Simulation summary

Within r²SCAN+SOC, C24H8 (space group Cmc21) is found to have a hole-band spin splitting of 0.00 meV and a spin splitting of the conduction band of 0.00 meV. BaSnS2 (space group Pm) was studied in r²SCAN+SOC, where its hole-band spin splitting equals 13 meV, its valence-band spin-splitting coefficient α equals 0.42 eV Å and its spin splitting of the conduction band equals 84 meV. Within r²SCAN+SOC, Ba$_{5}$As$_{3}$H (space group P6$_{3}$/mcm) is found to have a hole-band spin splitting of 0.00 meV, a valence-band spin-splitting coefficient α of 0.00 eV Å, a spin splitting of the conduction band of 0.00 meV and a spin-splitting strength α in the conduction band of 0.00 eV Å. BiI$_{2}$Br (space group C2/m) was studied in r²SCAN+SOC, where its hole-band spin splitting equals 0.00 meV, its valence-band spin-splitting coefficient α equals 0.00 eV Å, its spin splitting of the conduction band equals 0.00 meV and its spin-splitting strength α in the conduction band equals 0.00 eV Å. Within r²SCAN+SOC, AlSe (space group C2/m) is found to have a hole-band spin splitting of 0.00 meV, a valence-band spin-splitting coefficient α of 0.00 eV Å, a spin splitting of the conduction band of 0.00 meV and a spin-splitting strength α in the conduction band of 0.00 eV Å. BaCdGeS4 (space group Fdd2) was studied in r²SCAN+SOC, where its hole-band spin splitting equals 0.00 meV and its spin splitting of the conduction band equals 0.00 meV. C13H9AuCl3N (space group P-1) was studied in r²SCAN+SOC, where its hole-band spin splitting equals 0.00 meV, its valence-band spin-splitting coefficient α equals 0.00 eV Å, its spin splitting of the conduction band equals 0.00 meV and its spin-splitting strength α in the conduction band equals 0.00 eV Å. TiPN$_{3}$ (space group P$\bar{1}$) was studied in r²SCAN+SOC, where its hole-band spin splitting equals 0.00 meV, its valence-band spin-splitting coefficient α equals 0.00 eV Å, its spin splitting of the conduction band equals 0.00 meV and its spin-splitting strength α in the conduction band equals 0.00 eV Å. Within r²SCAN+SOC, AgCs$_{5}$O$_{2}$Se (space group P4/mmm) is found to have a hole-band spin splitting of 0.00 meV, a valence-band spin-splitting coefficient α of 0.00 eV Å, a spin splitting of the conduction band of 0.00 meV and a spin-splitting strength α in the conduction band of 0.00 eV Å. C13H10ClNO2 (space group P-1) was studied in r²SCAN+SOC, where its hole-band spin splitting equals 0.00 meV, its valence-band spin-splitting coefficient α equals 0.00 eV Å, its spin splitting of the conduction band equals 0.00 meV and its spin-splitting strength α in the conduction band equals 0.00 eV Å. Ag2CuRhF6 (space group P21/c) was studied in r²SCAN+SOC, where its hole-band spin splitting equals 0.00 meV, its valence-band spin-splitting coefficient α equals 0.00 eV Å, its spin splitting of the conduction band equals 0.00 meV and its spin-splitting strength α in the conduction band equals 0.00 eV Å. Li$_{4}$Br$_{3}$F (space group Pmn2$_{1}$) was studied in r²SCAN+SOC, where its hole-band spin splitting equals 8 meV, its valence-band spin-splitting coefficient α equals 0.12 eV Å and its spin splitting of the conduction band equals 0.00 meV. Pb4Zn2Si3O11(SO4) (space group P21) was studied in r²SCAN+SOC, where its hole-band spin splitting equals 0.00 meV, its spin splitting of the conduction band equals 43 meV and its spin-splitting strength α in the conduction band equals 0.36 eV Å. PaAgNa$_{2}$S$_{4}$ (space group P2/m) was studied in r²SCAN+SOC, where its hole-band spin splitting equals 0.00 meV, its valence-band spin-splitting coefficient α equals 0.00 eV Å, its spin splitting of the conduction band equals 0.00 meV and its spin-splitting strength α in the conduction band equals 0.00 eV Å. TlNaS$_{2}$O$_{7}$ (space group P$\bar{1}$) was studied in r²SCAN+SOC, where its hole-band spin splitting equals 0.00 meV, its valence-band spin-splitting coefficient α equals 0.00 eV Å, its spin splitting of the conduction band equals 0.00 meV and its spin-splitting strength α in the conduction band equals 0.00 eV Å. SnPb$_{3}$Te$_{4}$ (space group Pmn2$_{1}$) was studied in r²SCAN+SOC, where its hole-band spin splitting equals 61 meV and its spin splitting of the conduction band equals 32 meV.